Crystal; Space group; Case; Method; Remark; Result
InGaNSb; R3m; (11-20) surface, 3.9 Å film; PBEsol; -; "nearest-neighbor distance averaged over all atoms 2.094 Å; slab thickness between the outermost nuclei 3.159 Å; minimum atomic pair distance r_min 1.851 Å"
Ge2PbSi; Cm; (010) surface plane, film 10.5 angstroms in thickness; LDA; doubtful: it includes the strain energy of another functional's geometry; surface energy γ 0.9 J/m2
GaInN2; R3m; neutral vacant N site (next to 3 Ga and 1 In), pure-element reservoirs, 28-atom supercell; PET-OMat-S (machine-learned potential); -; defect formation energy 1.8 eV
SiSn7; I-42m; -; LDA; doubtful: the cell and its end members may not have kept one structure; alloy formation energy referenced to the I41/amd phases of tin and silicon 55.56 meV atom⁻¹